Simulation summary

When α-Dy2S3 is calculated with DFT (r2SCAN) (remark: 4f levels left out), the computed band gap is 1.03 eV. Experimentally, Dy2S3 (Pnma) has a band gap of 1.77 eV (orthorhombic).
When NaLa3O5 [R-3m] is calculated with DFT (r2SCAN), the bulk modulus is 110 GPa.
We ran r2SCAN, against HSE06's band edges on Ca on La's site in La3YSe6 [Ia-3] and found that its dopant acceptor level above the valence-band top is 0.49 eV and its defect's deepest level, from the nearer band edge is 0.49 eV.
When Ba8B12S7 [P4/mmm] is calculated with r2SCAN+rVV10, the mean surface energy of the equilibrium shape is 0.64 J/m², the share of the equilibrium shape on its main form of face is 63 %, the flatness of the equilibrium shape is 3.13 and the elongation of the equilibrium shape is 1.
When In4AlAs5 (indium aluminum arsenide) [C2] is calculated with hybrid DFT (HSE06), the formation energy is -0.39 eV per atom.
We ran DFT (r2SCAN) on the (102) face of TlAgCd2Se4 (thallium silver cadmium selenide) [I-42m] and found that its surface energy is 0.34 J/m².
When Na3Sr2Th3F18 [I-43m] is calculated with DFT (r2SCAN), the volume is 14.6 Å³ per atom.
We ran DFT (r2SCAN) on the (221) face of TaW2Mo intermetallic [C2/m] and found that its work function is 4.73 eV.
We ran DFT (r2SCAN) on SrBiAlTiO6(10-14) [R3] and found that its surface energy is 1.28 J/m².
We ran DFT (r2SCAN) on the (321) surface of AgNi4O8 [I4/m] and found that its work function is 6.11 eV.
When ThZnAsN [Pmmn] is calculated with hybrid DFT (HSE06), the computed band gap is 1.35 eV.
When the (001) face of SrAl2ThO6 (strontium aluminum thorium oxide) [P4/nbm] is calculated with DFT (r2SCAN), the surface energy is 1.37 J/m².
When MgCd3S4 (magnesium cadmium sulfide) [Pm-3m] is calculated with r2SCAN+rVV10, the shear modulus is 43 GPa and the Young's modulus is 111 GPa.
When Bi2TiO5 [Cm] is calculated with DFT (r2SCAN), the volume is 15.5 Å³ per atom.
When Mg7PtMo16O56 (magnesium platinum molybdenum oxide) [P1] is calculated with hybrid DFT (HSE06), the volume is 16.5 Å³ per atom.
When In2S3 (indium sulfide) [Pbcn] is calculated with hybrid DFT (HSE06), the computed least direct gap is 1.51 eV. In experiments on In2S3 (β, I41/amd), the smallest direct gap is 2.03 eV (300 K, optical).
We ran DFT (r2SCAN) on OsC3O3Cl2 [P31] and found that its formation energy is -0.86 eV per atom.
We ran r2SCAN+rVV10 on Ba2ZnSi3 (barium zinc silicide) [P6/mmm] and found that its bulk modulus is 57 GPa.
We ran DFT (r2SCAN) on Zn2Ge3Ta2O13 [P-1] and found that its formation energy is -2.18 eV per atom.
We ran r2SCAN+rVV10 on KGaSe2 (potassium gallium selenide) [C2/c] and found that its computed band gap is 2.42 eV.
When the (321) face of Ca12IrPb4 intermetallic [Im-3m] is calculated with DFT (r2SCAN), the surface energy is 0.68 J/m².
When CrPSe3 [C2/m] is calculated with DFT (r2SCAN), the magnetic moment is 0.00 μB per atom.
When Ti2SnO6 (titanium tin oxide) [P4_2/mnm] is calculated with hybrid DFT (HSE06), the computed least direct gap is 3.32 eV, the computed band gap with spin-orbit coupling is 3.32 eV, the density is 5.27 g/cm³ and the energy above competing phases is 50 meV/atom.
When Li6Nb5WOF35 [P1] is calculated with optB86b-vdW, the density is 3.85 g/cm³ and the energy above competing phases is 64 meV/atom.
When BiAlSn6O16 (bismuth aluminum tin oxide) [Cm] is calculated with DFT (r2SCAN), the magnetic moment is 0.00 μB per atom.
When CsNi3Ge2Si2 [R-3m] is calculated with DFT-PBEsol, the density is 5.60 g/cm³, the energy above competing phases is 110 meV/atom and the states at Fermi level is 0.37 per eV per atom.
We ran DFT (r2SCAN) on LiTi2CO2 [Cmc2_1] (spin-restricted) and found that its formation energy is -2.25 eV per atom.
We ran r2SCAN+rVV10 on La2Cu2Te3Se [P2_1] and found that its shear modulus is 27 GPa and its Young's modulus is 70 GPa.
We ran DFT (r2SCAN) on CuBe2GaSe4 (copper beryllium gallium selenide) [I-42m] and found that its density is 5.00 g/cm³, its energy above competing phases is 26 meV/atom and its cohesive energy is 3.79 eV/atom.
When KTa2Mo2Si8N16(100) [Amm2] is calculated with RPBE, the adsorption energy of H2O by RPBE is -0.75 eV.
We ran DFT (r2SCAN) on Ba3Sr3Be2O8 (barium strontium beryllium oxide) [P1] and found that its density is 5.29 g/cm³, its energy above competing phases is 27 meV/atom and its cohesive energy is 5.50 eV/atom.
We ran DFT (r2SCAN) on Y3CuO (yttrium copper oxide) [Cmcm] and found that its surface energy of the lowest termination of the easiest face is 1.00 J/m² and its work function of the lowest termination of the easiest face is 3.12 eV.